First-principles data

C11H14N2O4S in P2_1, #4; r2SCAN+rVV10; atomic volume 9.3 Å3/atom
Na2GaCrO4 in P2/m, #10; r2SCAN+U; mh* along b 2.0 mₑ; hole eff. mass (8° from bc-plane normal) 26 mₑ
Pt3GaB in R32, #155; r²SCAN; spectral width of the hyperbolic regime 0.00 eV; average imaginary part of the interband relative permittivity (800–2500 nm) 54
NbRh3Al2 in P4/mmm, #123; r²SCAN; Nb 4d orbital occupancy per atom 4.1; DOS-weighted average of E − EF over occupied Nb 4d states -2.34 eV; Rh 4d orbital occupancy per atom 8.4; DOS-weighted average of E − EF over occupied Rh 4d states -3.03 eV; Al 3p orbital occupancy per atom 2.1; DOS-weighted average of E − EF over occupied Al 3p states -4.23 eV
ScSn in Pnma, #62; r²SCAN; Sc 3d orbital occupancy per atom 1.9; DOS-weighted average of E − EF over occupied Sc 3d states -1.55 eV; Sn 5s orbital occupancy per atom 1.4; DOS-weighted average of E − EF over occupied Sn 5s states -7.83 eV; Sn 5p orbital occupancy per atom 3.1; DOS-weighted average of E − EF over occupied Sn 5p states -2.76 eV
TaRuOsAl in F-43m, #216; r²SCAN; interband imaginary permittivity ε″ at 0.5 eV 0.03; interband imaginary permittivity ε″ at 0.75 eV 0.51; interband imaginary permittivity ε″ at 1 eV 2.7; interband imaginary permittivity ε″ at 1.25 eV 4.4; interband imaginary permittivity ε″ at 1.5 eV 7.2; interband imaginary permittivity ε″ at 2 eV 16
Cu8In3Sn in P3m1, #156; r²SCAN; E_form 0.02 eV atom⁻¹
K2NaUTe4 in P2/m; r2SCAN+rVV10; electron effective mass along the b axis 1.2 mₑ; effective mass of electrons at an angle of 9° to the crystallographic a axis 19 mₑ
Hf3Co2Pd in P4/mmm, #123; r²SCAN; average atomic basin volume of hafnium from Bader analysis 14.2 Å³; average atomic basin volume of cobalt from Bader analysis 17.9 Å³; average atomic basin volume of palladium from Bader analysis 21.5 Å³
Ca2ZnIn3 in Cm; r²SCAN; CIE 1976 lightness 82; CIELAB a* (+ red, − green) 0.00; b* 0.00; C* 1
TiNb2Te4Se2 in R3m, #160; HSE; largest magnitude of the magnetisation integrated over one Nb-centred atomic sphere 0.67 μB
CaBiFe2O6 in I4mm; r2SCAN+U; E_form -1.81 eV atom⁻¹
Sr3ZnRu2O9 in P2_1/c, #14; r²SCAN; net spin moment 0.00 μ_B/atom
Zr2Ta3Fe in R-3m, #166; r²SCAN; Vzz(Zr) -2.90 ×10²¹ V/m²; EFG asymmetry parameter η at the Zr site 0.00; Zr quadrupolar coupling magnitude 12.4 MHz; highest nuclear quadrupole resonance frequency of zirconium 3.71 MHz; Vzz(Ta) 7.29 ×10²¹ V/m²; EFG asymmetry parameter η at the Ta site 0.91
K2TbErTe4 in P2/m, #10; HSE (remark: 4f levels left out); theoretical band-gap energy 1.91 eV
MnCr2V3(PO4)6 in P1, #1; HSE; largest magnitude of the magnetisation integrated over one Mn-centred atomic sphere 4.11 μB; largest magnitude of the magnetisation integrated over one Cr-centred atomic sphere 2.56 μB; largest magnitude of the magnetisation integrated over one V-centred atomic sphere 1.50 μB